DFT results

crystal & symmetry & system & functional & remark & result \\
\hline
La$_{2}$YIn$_{3}$Se$_{5}$S & #1 & - & HSE06 hybrid DFT & - & D$_{calc}$ 5.188 g/cm3; average nearest-neighbor distance 2.944 angstrom; lattice parameter a 7.394 angstrom; unit cell dimension b 7.409 angstrom; unit-cell parameter c 8.053 angstrom; average distance between S and its 6 nearest neighbours 3.121 angstrom \\
MgCdSn$_{2}$O$_{6}$ & #146 & - & HSE06 hybrid DFT & - & computed E$_{gap}$ 3.51 eV \\
La$_{2}$Pd$_{4}$GaAs$_{3}$ & #21 & - & optB88-vdW & - & electronic DOS in a window of about ±0.4 eV centered on the Fermi energy 0.482 states/eV per atom \\
Pd$_{2}$NiTe$_{2}$ & #72 & (010) facet, t$_{film}$ = 5.6 Å & GGA-PBEsol & - & workfunction 4.53 eV \\
scheelite-type ScVO$_{4}$ & #88 & (001) facet, t$_{film}$ = 7.9 Å & GGA-PBEsol & - & surface energy σ 0.63 J m-2 \\
Mg$_{2}$Cd$_{3}$SSe$_{4}$ & #8 & - & M06-SX & - & median energy of optical excitations 6.615 eV \\
Mo$_{3}$Se$_{3}$I & #148 & neutral Se$_{\mathrm{I}}$ defect, 28-atom cell, μ$_{i}$ = μ$_{i}$(pure element) & r2SCAN+SOC & doubtful: it includes the strain energy of another functional's geometry & formation energy E$_{f}$ 0.20 eV \\
TiTaIr$_{2}$Co$_{4}$ & #25 & neutral Ta$_{\mathrm{Ti}}$ defect, 32-atom cell, μ$_{i}$ = μ$_{i}$(pure element) & GGA-PBEsol & - & formation energy E$_{f}$ 0.24 eV \\
Mg$_{2}$ZrTiN$_{4}$ & #10 & neutral V$_{\mathrm{Zr}}$ defect, 48-atom host supercell & DFT-LDA & doubtful: the moment doesn't fit the electron count, so bands are partly filled on this k-mesh & computed max. energy gap near E$_{F}$ 0.735 eV; computed energy of the lowest unoccupied state relative to the highest occupied state 0.000 eV \\
Be$_{4}$SeTe$_{3}$ & #115 & P$_{\mathrm{Te}}$ defect (site 1 of 2), on 1 of 24 sublattice sites & r2SCAN meta-GGA & - & substitution energy E$_{sub}$ 1.08 eV \\
RuAg$_{2}$Zn$_{5}$ & #69 & neutral V$_{\mathrm{Ru}}$ defect, 32-atom host supercell & r2SCAN meta-GGA & - & mean radial displacement of the defect's first coordination shell (positive outward) -0.008 angstrom; largest displacement of a host atom 0.113 angstrom \\
Hf$_{5}$ZrC$_{4}$N$_{2}$ & #12 & - & r2SCAN meta-GGA & - & D$_{calc}$ 11.96 g/cm3; average nearest-neighbor distance 2.277 angstrom; lattice parameter a 16.95 angstrom; unit cell dimension b 3.259 angstrom; unit-cell parameter c 5.648 angstrom; lattice angle β of the conventional cell 109.5 deg \\